{"formula": "a-InGaZnO4 (6.9 OH/nm²)", "case": "surface O atom (bonded to 2 Zn, and to B of the adsorbate; 0.1 Å below the adsorbate-free surface's top heavy atom) beside the adsorbed product of the step O-H* + O-BCl2* → (O)2BCl* + HCl (earlier: BCl3 binds at O-H and loses Cl as HCl), surface coverage 0.86 nm⁻²", "xc": "r2SCAN+rVV10", "remark": "one small patch, and a learned potential made the glass; the surface is metastable, as it has a lower form; the product may have lower forms", "minimum O–Zn bond length [Å]": 1.99, "longest O–Zn bond [Å]": 2.03, "O(surface)-B(adsorbate) bond distance [Å]": 1.36}